Compound & Case & Theory & Remark & ²H C_Q [MHz] & Asymmetry parameter η of the electric field gradient tensor \\
\hline
non-crystalline InGaZnO4 & H atom (neighbours Zn at 1.63 Å (which has 3 O), Ga at 1.73 Å (3 O); nearest O at 2.47 and 2.71 Å; H at 2.26 Å) at an O vacancy holding two H (charge 0; as two H on metals; the missing O was bonded to 2 Ga and 1 Zn; nearest metals Ga at 1.7 Å, Ga at 1.9 Å, Zn at 2.0 Å, Zn at 3.8 Å and In at 3.9 Å) & LAK on r2SCAN geometries & such values missed their lab check, which had only other elements; a learned potential made the glass & 0.080 & 0.22 \\
a-In–Ga–Zn–O with cation ratio In:Ga:Zn = 3:1:2 & H atom (of a hydroxyl; nearest O at 0.966 and 2.08 Å; its O has Ga at 1.84 Å (which has 4 O), In at 2.21 Å (6 O)) at interstitial H (charge -1; as a hydroxyl; nearest metals Ga at 2.3 Å, In at 2.7 Å, In at 2.7 Å, Zn at 3.1 Å and In at 3.2 Å) & HSE06 on r2SCAN geometries & such values missed their lab check, which had only other elements; a learned potential made the glass; metals trap two of the electrons, and in HSE06 such forms are almost never as stable as charge +1; includes a lasting rearrangement of the glass & 0.297 & 0.04 \\
a-In–Ga–Zn–O with cation ratio In:Ga:Zn = 3:1:1 & H atom (neighbours Zn at 1.76 Å (which has 3 O), In at 1.93 Å (4 O); nearest O at 2.65 and 2.75 Å) at an O vacancy holding two H (charge +2; as one H on metal and a hydroxyl; the missing O was bonded to 1 In and 3 Zn; nearest metals In at 2.0 Å, Zn at 2.1 Å, Zn at 2.3 Å, Zn at 2.8 Å and Zn at 3.1 Å) & LAK on r2SCAN geometries & such values missed their lab check, which had only other elements; a learned potential made the glass & 0.062 & 0.15 \\
amorphous In-Ga-Zn oxide (In:Ga:Zn = 2:2:1) & H atom (of a hydroxyl; nearest O at 0.977 and 1.77 Å; its O has Zn at 1.99 Å (which has 4 O), Ga at 2.05 Å (5 O), In at 2.24 Å (4 O)) at interstitial H (charge -1; as a hydroxyl; nearest metals Ga at 2.3 Å, In at 2.4 Å, In at 2.4 Å, Zn at 2.5 Å and Ga at 2.5 Å) & HSE06 on r2SCAN geometries & such values missed their lab check, which had only other elements; a learned potential made the glass; it may ionize in a larger cell; metals trap two of the electrons, and in HSE06 such forms are almost never as stable as charge +1 & 0.240 & 0.05 \\
amorphous In-Ga-Zn oxide (In:Ga:Zn = 1:2:1) & H atom (neighbours Ga at 1.58 Å (which has 3 O), In at 2.01 Å (5 O); nearest O at 2.46 and 2.72 Å) at an O vacancy holding two H (charge +2; as one H on metal and a hydroxyl; the missing O was bonded to 1 In, 2 Ga and 1 Zn; nearest metals Ga at 1.7 Å, Ga at 2.2 Å, In at 2.4 Å, Zn at 2.5 Å and Zn at 3.6 Å) & r2SCAN meta-GGA & such values missed their lab check, which had only other elements; a learned potential made the glass & 0.079 & 0.30 \\
a-In–Ga–Zn–O with cation ratio In:Ga:Zn = 2:1:2 & H atom (of a hydroxyl; nearest O at 1.005 and 1.58 Å; its O has In at 2.12 Å (which has 6 O), Zn at 2.15 Å (5 O), In at 2.34 Å (6 O)) at interstitial H (charge +1; as a hydroxyl; nearest metals In at 2.5 Å, In at 2.7 Å, In at 2.8 Å, Zn at 2.8 Å and In at 2.9 Å) & HSE06 on r2SCAN geometries & such values missed their lab check, which had only other elements; a learned potential made the glass; includes a lasting rearrangement of the glass & 0.178 & 0.04 \\
amorphous In-Zn-O with In:Zn = 1:5 & H atom (neighbours Zn at 1.58 Å (which has 3 O), Zn at 1.90 Å (4 O); nearest O at 2.49 and 2.51 Å) at interstitial H (charge -1; as H on metal; nearest metals Zn at 1.6 Å, Zn at 1.9 Å, Zn at 2.4 Å, Zn at 2.4 Å and Zn at 2.9 Å) & LAK on r2SCAN geometries & such values missed their lab check, which had only other elements; a learned potential made the glass; usually not the lowest form at this charge & 0.067 & 0.19 \\
amorphous Ga-Zn-O with Ga:Zn = 2:1 & H atom (neighbours Ga at 1.68 Å (which has 3 O), Ga at 1.94 Å (4 O); nearest O at 2.46 and 2.60 Å) at an O vacancy holding one H (charge -1; as H on metal; the missing O was bonded to 3 Ga; nearest metals Ga at 1.9 Å, Ga at 1.9 Å, Ga at 2.3 Å, Zn at 3.2 Å and Ga at 3.3 Å) & HSE06 on r2SCAN geometries & such values missed their lab check, which had only other elements; a learned potential made the glass; metals trap two of the electrons, and in HSE06 such forms are almost never as stable as charge +1 & 0.059 & 0.20 \\